First-principles data

Chevrel-phase Mo3Te4, -0.8% biaxial strain parallel to (11-20)
functional: r2SCAN0
energy relative to the unstrained cell: 0.401 meV/atom
mean in-plane stress, positive in tension: -0.361 GPa

chalcopyrite copper gallium selenide (I-42d, No. 122), under +1.2% shear between [110] and [001]
functional: PET-OMAD-S (machine-learned potential)
energy relative to the unstrained cell: 0.404 meV/atom
shear stress: 0.480 GPa

alpha-iron sesquioxide, under +2.25% shear between [11-20] and [0001]
functional: DFT (PBEsol)
remark: doubtful
energy relative to the unstrained cell: 1.361 meV/atom
shear stress: 2.870 GPa

MnFeCo2Ni4 (Pmm2), -4.5% biaxial strain in the (001) plane
functional: MEAM (force field)
energy relative to the unstrained cell: 42.60 meV/atom
mean in-plane stress, positive in tension: -14.45 GPa

rhombohedral SnSb2Te4 (R-3m, No. 166), -0.75% [1-100] uniaxial strain
functional: r2SCAN+rVV10
energy relative to the unstrained cell: 0.329 meV/atom
uniaxial stress, positive in tension: -0.423 GPa

Ba2ZnAsBi (P21/m), -2% biaxial strain in the (010) plane
functional: DFT (PBEsol)
energy relative to the unstrained cell: 4.751 meV/atom
mean in-plane stress, positive in tension: -1.057 GPa

rhombohedral MoV2TaO6 (R3, No. 146), +1.6% biaxial strain parallel to (0001)
functional: DFT (PBEsol)
remark: doubtful
energy relative to the unstrained cell: 4.416 meV/atom
mean in-plane stress, positive in tension: 4.040 GPa

tetragonal MgCaRb2Sb2 (P-4m2, No. 115), -0.5% [001] uniaxial strain
functional: DFT (PBEsol)
energy relative to the unstrained cell: 0.080 meV/atom
uniaxial stress, positive in tension: -0.128 GPa

trigonal AuPt2Sr6 (P-31m, No. 162), +2.4% biaxial (0001) strain at constant perpendicular cell length
functional: PET-MAD-S 1.6 (machine-learned potential)
energy relative to the unstrained cell: 8.653 meV/atom
mean in-plane stress, positive in tension: 1.432 GPa

orthorhombic Al2Ga3AsNP3 (C2221, No. 20), +1.5% biaxial strain parallel to (001)
functional: r2SCAN meta-GGA
energy relative to the unstrained cell: 4.101 meV/atom
mean in-plane stress, positive in tension: 2.286 GPa

monoclinic Al5Cu2NiIr2 (Cm, No. 8), +3% biaxial strain parallel to (010)
functional: PET-OMAD-S (machine-learned potential)
energy relative to the unstrained cell: 18.99 meV/atom
mean in-plane stress, positive in tension: 6.779 GPa

orthorhombic CdCu2SiS4 (Pmn21, No. 31), -0.75% biaxial strain parallel to (010)
functional: r2SCAN meta-GGA
energy relative to the unstrained cell: 1.071 meV/atom
mean in-plane stress, positive in tension: -1.071 GPa

tetragonal mercury(I) iodide (HgI) (I4/mmm, No. 139), -1% biaxial strain parallel to (001)
functional: r2SCAN+D3(BJ)
energy relative to the unstrained cell: 0.693 meV/atom
mean in-plane stress, positive in tension: -0.297 GPa

monoclinic Lu2C2N4O (C2/c, No. 15), -1.5% biaxial strain parallel to (001)
functional: PET-OMAD-S (machine-learned potential)
energy relative to the unstrained cell: 2.803 meV/atom
mean in-plane stress, positive in tension: -2.744 GPa

orthorhombic ordered LaCuAl0.5In0.5Ga2 (Pmm2, No. 25), -0.75% biaxial strain parallel to (100)
functional: MACE-MPA-0 (machine-learned potential)
energy relative to the unstrained cell: 1.004 meV/atom
mean in-plane stress, positive in tension: -1.069 GPa

BaF2 (P4/nmm), -1.5% uniaxial strain along [110]
functional: r2SCAN+D3(BJ)-ATM+SOC
energy relative to the unstrained cell: 0.618 meV/atom
uniaxial stress, positive in tension: -0.752 GPa

rhombohedral CuSr2O2I (R-3m, No. 166), -1.6% biaxial strain parallel to (0001)
functional: WC
energy relative to the unstrained cell: 3.917 meV/atom
mean in-plane stress, positive in tension: -1.718 GPa

tetragonal Sc2MgGeN4 (I-42m, No. 121), -1.5% [100] uniaxial strain
functional: r2SCAN meta-GGA
energy relative to the unstrained cell: 0.840 meV/atom
uniaxial stress, positive in tension: -1.238 GPa

Cu2ZnGeTe4 (I-4), +1% uniaxial strain along [001]
functional: vdW-DF
energy relative to the unstrained cell: 0.305 meV/atom
uniaxial stress, positive in tension: 0.316 GPa

orthorhombic ordered Cd0.2Hg0.8Se0.6S0.2Te0.2 (C2221, No. 20), -2% biaxial strain parallel to (010)
functional: DFT (PBEsol)
energy relative to the unstrained cell: 3.138 meV/atom
mean in-plane stress, positive in tension: -0.873 GPa

trigonal Pt4SnS3Se7 (P3m1, No. 156), -1.5% biaxial strain parallel to (0001)
functional: r2SCAN+D3(BJ)
energy relative to the unstrained cell: 5.437 meV/atom
mean in-plane stress, positive in tension: -2.741 GPa

InGaPAs (Cm), +3% uniaxial strain along [001], other dimensions held
functional: DFT (PBEsol)
energy relative to the unstrained cell: 7.404 meV/atom
uniaxial stress, positive in tension: 3.289 GPa

cubic AlCu4 (P213, No. 198), +2% biaxial strain parallel to (001)
functional: EAM (force field)
energy relative to the unstrained cell: 4.751 meV/atom
mean in-plane stress, positive in tension: 2.704 GPa

rhombohedral tin(IV) sulfide (SnS2) (R-3m, No. 166), +1.5% biaxial (10-10) strain at constant perpendicular cell length
functional: r2SCAN+D3(BJ)
energy relative to the unstrained cell: 2.650 meV/atom
mean in-plane stress, positive in tension: 1.275 GPa

HgGa4As4Se (R3m), +3.6% uniaxial strain along [1-100], other dimensions held
functional: PET-MAD-S 1.6+D3(BJ) (machine-learned potential)
energy relative to the unstrained cell: 9.995 meV/atom
uniaxial stress, positive in tension: 3.696 GPa

zinc-blende Si0.5Ge0.5 (F-43m, No. 216), -3.6% [001] uniaxial strain
functional: DFT-LDA
energy relative to the unstrained cell: 9.261 meV/atom
uniaxial stress, positive in tension: -3.755 GPa

monoclinic Co2RuFeY4 (Pm, No. 6), -0.75% biaxial strain parallel to (010)
functional: MACE-MPA-0 (machine-learned potential)
energy relative to the unstrained cell: 0.814 meV/atom
mean in-plane stress, positive in tension: -0.822 GPa

monoclinic ordered Ba0.5Ca0.5SrZnBi2 (Cm, No. 8), -1.5% biaxial strain parallel to (001)
functional: r2SCAN meta-GGA
energy relative to the unstrained cell: 2.954 meV/atom
mean in-plane stress, positive in tension: -0.888 GPa

indium monotelluride-II, -2.4% [111] uniaxial strain
functional: PET-OMAD-S (machine-learned potential)
energy relative to the unstrained cell: 1.866 meV/atom
uniaxial stress, positive in tension: -0.832 GPa

SnTeS4 (P2/m), +4.5% shear strain between [100] and [010]
functional: rev-vdW-DF2
energy relative to the unstrained cell: 1.578 meV/atom
shear stress: 0.473 GPa

cubic Co7Mn (Fm-3m, No. 225), -0.5% biaxial strain parallel to (110)
functional: SevenNet-l3i5 (machine-learned potential)
energy relative to the unstrained cell: 0.591 meV/atom
mean in-plane stress, positive in tension: -1.873 GPa

hexagonal GaAlFeTa6 (P-6, No. 174), +0.5% [0001] uniaxial strain
functional: PET-MAD-S 1.6 (machine-learned potential)
energy relative to the unstrained cell: 0.078 meV/atom
uniaxial stress, positive in tension: 0.445 GPa